DFT results

Crystal	System	Theory	Remark	Energy of the 0/-1 transition level relative to the valence-band edge of In0.5Ga0.5As [eV]
In on Al's site near the interface of Al2O3 on As-terminated In0.5Ga0.5As(001)	a-Al2O3 region, 0.4 Å from interface 1 (top face of As-terminated In0.5Ga0.5As(001) facing Al2O3), 4-fold coordinated to O	HISS	one site in one model; one charge is only metastable; the glass itself may hold the carrier; includes a wider rearrangement of the stack; not converged with the cell's size; the same calculation in HSE06 missed its lab check	1.01